Simulation summary

With DFT (PBEsol), we obtain for 15R-ZnS(11-20) (5.7 Å slab) an average nearest-neighbour interatomic distance of 2.263 Å, a slab thickness between the outermost nuclei of 4.068 Å and a shortest interatomic distance of 2.234 Å.
Calculations on Co substituting for Ni in hexagonal NiSe (P63/mmc) (1 in 16) with DFT (PBE) yield a density of states N(E) averaged over approximately EF ± 0.4 eV of 0.731 states/eV per atom.
With DFT (PBEsol), we obtain for a neutral P-on-As antisite in In7P5As2 (Cm) (28-atom cell, from the pure elements) a formation enthalpy of 0.0 eV.
In experiments on AlN (P63mc), the electron affinity is 1.9 eV. With SCAN, we obtain for layered hexagonal AlN(0001) (18.8 Å slab) an electron affinity χ of 1.6 eV.
Calculations on ScInAlN3 (P3m1) with DFT-LDA (remark: doubtful: it includes the strain energy of another functional's geometry) yield a formation energy of -1.2 eV/atom.
Experiment gives bulk CdS (P63mc) a band gap of 2.4 eV (bulk). With DFT (PBE), we obtain for wurtzite CdS(10-10) (P63mc) (3.6 Å slab) a computed smallest valence-to-conduction band gap at the same k-point of 1.940 eV.
Calculations on RbO(1 0 0) (Immm) (10.4 Å slab) with WC (remark: doubtful: it includes the strain energy of another functional's geometry) yield a surface formation energy of 0.4 J m⁻².
Calculations on an isolated sheet of ZnSnBr6 with HSE06@PBE yield an electron affinity χ of 4.7 eV.
Measurements on SiO2 (P42/mnm) find a formation enthalpy of -874.4 kJ/mol (stishovite, 298 K). With r2SCAN meta-GGA, we obtain for stishovite (SiO2) (P42/mnm) (remark: doubtful: it includes the strain energy of another functional's geometry) a formation energy of -2.9 eV/atom.
Calculations on the (11-20) surface of Mg4S2SeTe (P3m1) (8.4 Å film) with PET-MAD-S 1.6 (machine-learned potential) yield a surface formation energy of 0.4 J m⁻².
Calculations on Ta3NbV2N6 (P321) with PET-OMAD-S (machine-learned potential) yield a Voigt–Reuss–Hill shear modulus of 166.7 GPa, an E_Hill of 420.6 GPa, an elastic tensor component C11 of 476.7 GPa, an elastic tensor component C12 of 226.4 GPa, an elastic tensor component C13 of 150.7 GPa and an elastic tensor component C33 of 639.9 GPa.
With DFT-LDA, we obtain for BaPbN2C2S2Cl2 (Pm) a formation energy of -0.9 eV/atom.
Calculations on V_{Mg}× in calcite-type MgCO3 (40-atom supercell, elemental reference states) with r2SCAN meta-GGA yield a formation enthalpy of 10.2 eV.
With PBE+D3(BJ), we obtain for an isolated sheet of W2Se3Te (C2/m) (1-layer-thick film) a formation energy of -0.3 eV/atom.
With PET-OMAD-S (machine-learned potential), we obtain for Pd2GeSi(1 0 0) (Pmn21) (5.2 Å slab) a surface formation energy of 1.4 J m⁻².
With DFT (PBEsol), we obtain for PdNiSi2(0 0 1) (P21/m) (17.5 Å slab) a workfunction of 4.6 eV.